Simulation summary

ZrNb5CN5 (space group P3m1, trigonal) (+3% uniaxial deformation along [11-20], cell otherwise fixed) was studied in r²SCAN, where its near-Fermi-level density of states (DOS, window half-width ≈ 0.4 eV) equals 0.269 states/eV per atom, its strain energy per atom equals 15.66 meV per atom and its uniaxial stress (tension positive) equals 15.50 GPa.
Within GGA-PBEsol, Fe2PtNi5 (space group Pmmm, orthorhombic) ((001) in-plane biaxial strain of -3%) is found to have a magnetic moment of 1.17 μ_B/atom.
EuCo2Si2 (space group I4/mmm, tetragonal) ((001) biaxial strain, ε_∥ = -3%, ε_⊥ = 0) was studied in GGA-PBE, where its highest spin magnetic moment among all atomic sites equals 6.386 Bohr magnetons, its strain energy per atom equals 28.35 meV per atom and its mean in-plane stress σ_∥ (positive = tensile) equals -10.41 GPa.
Na2GeO3 (space group Cmc21, orthorhombic) was studied in GGA-PBEsol, where its effective mass of electrons equals 0.42 m0.